Calculated properties

formula; symmetry; case; functional; remark; result
an isolated pair of neutral As and Sb atoms; -; lowest electronic state found, head-on collision, by centre-of-mass energy; scalar-relativistic Hartree-Fock; not checked against measurements; "r_min at 1 eV 2.022 angstrom; r_min at 3 eV 1.893 angstrom; r_min at 10 eV 1.683 angstrom; r_min at 30 eV 1.443 angstrom; r_min at 100 eV 1.151 angstrom; r_min at 300 eV 0.908 angstrom"
Ti self-diffusion along the (10-12)[1-210] symmetric tilt grain boundary in hcp Ti; -; -; RPBE; "the same calculation in r2SCAN missed its lab check; not relaxed in its magnetic state"; "Ea along [101̄1̄], with any defect formation energy included 1.91 eV; activation energy in the easiest direction minus the bulk value -0.93 eV"
the reaction Pt(acac)* → Pt(CH3C(O)CHC(CH2)O)* + H* on Si-terminated PtSi(011) (axes b < a < c); -; acac: acetylacetonate; rev-vdW-DF2; the barrier may be too low, as DFT didn't follow the whole path; "d(C–H) at the transition state for the bond being cleaved 1.65 angstrom; transition-state imaginary-mode wavenumber with immobile slab atoms, sign dropped 879 1/cm; net Bader charge of the adsorbate at the transition state -1.74 e; zero-point energy correction to the forward activation energy -0.15 eV"
TiAlN2; I41/amd; interstitial Zn, an ordered alloy; r2SCAN; not checked against measurements; solution energy of Zn relative to bulk Zn 9.72 eV
ferroelectric o-phase (Pca21) Hf₀.₅Zr₀.₅O₂ (001) layer between two grounded Mo (110) contacts; -; thickness 8 cation layers, ordered alloy, in-plane biaxial strain +1%, bcc-Mo strained to the film's lattice, single domain, abrupt interfaces, cubic fluorite as the polarization reference; RPBE on r2SCAN+rVV10 geometries; the same calculation in HSE06 missed its lab check; "φBn at the interface where P points from the electrode into the film 1.40 eV; Schottky barrier for electrons ΦBn (P toward the contact) 1.05 eV; depth of the valence-band maximum below the electrode Fermi level (P away from the interface) 2.76 eV; hole SBH at the interface on the head side of the polarization vector 3.10 eV"
zircon-type HfSiO₄; -; Va_{O}-Va_{O}, charge -1, spin 1/2, about C1 symmetry, nucleus: Si with 3 O at 1.68 to 1.70 Å, 2.75 Å from the atom with the most spin; HSE06; this charge is never the stable one; "spin density integrated over the atom's Voronoi cell 0.096 electrons; integrated s spin density inside the atomic PAW sphere 0.001 electrons; p-projected spin magnetization within the atom's PAW sphere 0.012 electrons; integrated d spin density inside the atomic PAW sphere 0.009 electrons"
amorphous In-Ga mixed oxide with a molar In-to-Ga ratio of 3:1; -; O atom (bonded to 4 In at 2.10 to 2.30 Å), quenched, defect-free, sample ID 4; r2SCAN with semicore states; "such values missed their lab check; a learned potential made the glass"; NQCC C_Q for ¹⁷O -1.88 MHz
gaseous ReI3⁺; -; quartet, cation of: rhenium triiodide; ωB97X-D3(BJ); -; zero-point vibrational energy (ZPVE) 0.058 eV
gaseous GaMe(NiPr2); -; name: (diisopropylamido)(methyl)gallium; ωB97M-V without VV10//ωB97X-D3(BJ); -; total dipole moment 0.57 D
second transition state in the aqueous oxidation of the Si-Si bond of Si(OSiH3)(SiH3)(OH)-SiH3 (a cluster model of silicon with oxygen) by peracetic acid; -; "3 further explicit waters, etchant at 1 mol/L, multistep oxidation; at this point: Si-O forms, Si-Si breaks, O-O breaks and 2 H transfers"; ωB97M-V/SMD//B3LYP-D4; -; "Si(central)–Si(leaving) Wiberg index 0.74; partial charge on the central Si from IAO population analysis 1.15 e; IAO partial charge of the leaving silicon atom 0.36 e"
reaction C₂F₄(g) → 2 CF₂(g); -; parent molecule: tetrafluoroethylene; ωB97M-V//ωB97X-D3(BJ); not checked against measurements; 0 K bond dissociation energy 2.80 eV
an isolated pair of neutral P and Os atoms; -; lowest electronic state found, spin-unrestricted; scalar-relativistic r2SCAN; -; net number of unpaired spins at a separation of 2 Å 1
Mo self-diffusion along the Σ9 (114)[1-10] symmetric tilt grain boundary in bcc Mo; -; -; PBEsol; the same calculation in r2SCAN missed its lab check; "vacancy formation energy of Mo 1.63 eV; energy of formation of a Mo self-interstitial 1.52 eV"
wurtzite GaN; -; Pb_{Ga} center, lowest-energy configuration for each charge state; r2SCAN; not checked against measurements; "ΔV_rel (q = -1, EF = EV) 18.9 Å^3; relaxation volume (charge state -1, electron reservoir at the CBM) 13.2 Å^3; sensitivity of the defect formation energy to biaxial tensile strain in the (001) plane, charge state -1, electron chemical potential at the VBM -292 meV/%; first derivative of the defect formation energy with respect to tensile strain, [100] uniaxial stress, q = -1, Fermi level pinned at the top of the valence band -98 meV/%"
Ti(N(CH3)2)(NH3) adsorbed on N/Ti-terminated TiN(100); -; -; rev-vdW-DF2; -; "q_ads (Bader) 0.40 e; ΔΦ upon adsorption (1 adsorbate per 1.07 nm²) -0.79 eV; harmonic ν_max of the adsorbate 3370 1/cm"
alpha-quartz SiO₂; -; Zr_{Si}-Va_{O}, charge +2, atom: O with 3 Si at 1.77 to 1.84 Å, 1.8 Å from the defect; r2SCAN ΔSCF; such values missed their lab check; screening contribution to the O 1s binding-energy shift with respect to the pristine crystal -0.42 eV
amorphous Si₃N₄, surface groups: 4.3 NH₂/nm² + 4.3 NH/nm²; -; "HfI4 adsorbed on a full inhibitor layer of acetic acid (bound by AcOH + NH2* → C2H3O2* + NH3; 4.3 per nm²), A = 1.16 nm² per cell"; transition-state theory on HSE06-D3(BJ)//r2SCAN+rVV10; "not checked against measurements; one patch of a glass that a learned potential made; the slab has a lower form; with estimated vibrations"; "Arrhenius Ea for molecular desorption at 250 °C 1.64 eV; log10 of the rate coefficient for molecular desorption in s⁻¹ at 150 °C -0.3; log10 of the rate coefficient for molecular desorption in s⁻¹ at 250 °C 3.4; log10 of the rate coefficient for molecular desorption in s⁻¹ at 350 °C 5.9"
gaseous AsS; -; name: arsenic monosulfide; B2GP-PLYP-D3(BJ)//ωB97X-D3(BJ); not checked against measurements; "IP_vert 7.79 eV; adiabatic IE 7.80 eV; vertical EA 1.38 eV; adiabatic electron affinity (EA_a) 1.58 eV"
hexagonal ScRu₆P₄; P6̄m2; structure optimized with r2SCAN; HSE06 + Boltzmann transport with a constant relaxation time; "the same calculation in r2SCAN missed its lab check on Hall coefficients for a constant mean free path; a component's sign depends on the scattering that is assumed; so anisotropic that a polycrystal's value can lie far from the mean"; "ordinary low-field Hall coefficient RH for B ∥ a at 295 K (negative for electrons) -2.92 ×10⁻¹⁰ m³/C; low-field ordinary Hall coefficient RH at 295 K for B ∥ c 5.94 ×10⁻¹⁰ m³/C; directionally averaged low-field Hall coefficient R0 at T = 295 K 0.035 ×10⁻¹⁰ m³/C"
H-terminated Ge(100)-(2×1), one H per surface dimer atom; -; reaction Ge-H* + SiH3Cl → Ge-Cl* + SiH4, A = 1.28 nm² per cell; optB88-vdW//r2SCAN+rVV10; not checked against measurements; "adsorbed-product state energy with respect to the isolated reactants -0.24 eV; overall reaction energy, separated reactants to separated products -0.03 eV; by-product desorption energy 0.21 eV"
gas-phase reaction [Y(NH2)3]2 → 2 Y(NH2)3; -; -; a collision-limit estimate on r2SCAN-D4//PBE0-D3(BJ); not checked against measurements; "upper-limit estimate of log10(k∞ / s⁻¹) at T = 200 °C -8.7; upper-limit estimate of log10(k∞ / s⁻¹) at T = 300 °C -3.7; upper-limit estimate of log10(k∞ / s⁻¹) at T = 400 °C -0.1"
the aqueous equilibrium [MoOF(OH)3]⁻ + HF ⇌ [MoOF2(OH)2]⁻ + H2O; -; -; r2SCAN-D4/SMD//B3LYP-D4 with no outer waters; not checked against measurements, and ωB97M-V/SMD's mean absolute error on binding constants is 8.1 log units; log K at 25 °C 7.2
isolated Li atom on a suspended pristine 1T-ZrS₂ monolayer; -; -; rev-vdW-DF2 on r2SCAN+rVV10 geometries; "the same calculation in r2SCAN+rVV10 missed its lab check; may not be converged"; transition-state energy for penetration relative to the free atom 0.35 eV
the reaction CH* → C* + H* on Al/Sc-terminated Al3Sc(111) precovered with 14.6 N per nm²; -; 1.16 nm² cell; harmonic transition-state theory on rev-vdW-DF2; "this method missed its lab check on clean surfaces' barriers; the surface itself rearranges; the layer rearranges into a higher form than its reference, and a lower one may exist; the layer rearranges into a lower form than its reference; the layer has a lower arrangement that the search missed; the barrier may be too high, as the path starts above the reactants' lowest state; counts from the reactant's rearranged layer; may include a further rebuilding of the surface"; 300 °C reverse rate constant per site at unit coverages, log10(k/s⁻¹) -11.2